Computed values

Compound  Space group  Method  Result
SrAg2Zn2  I4/mmm  PET-MAD-S 1.6 (machine-learned potential)  bulk modulus K 52 GPa
sodium tetraselenophosphate  Pmn21  HSE06 hybrid DFT  ΔH_f -0.8 eV/atom
SrLaAg2Sb2  P-3m1  r2SCAN meta-GGA  N(E) within ~0.2 eV of E_F 0.356 states/eV per atom; Drude ħω_p (rms average over x, y and z) 2.626 eV; in-plane Drude plasma frequency 3.072 eV; direction-averaged ρλ 32.54 10⁻¹⁶ Ω m²; in-plane ρ_0 × λ (⊥ c) 24.47 10⁻¹⁶ Ω m²
BaIrGe2  R-3m  DFT-LDA  lowest zone-center optical phonon frequency (negative if imaginary) 70.27 cm^-1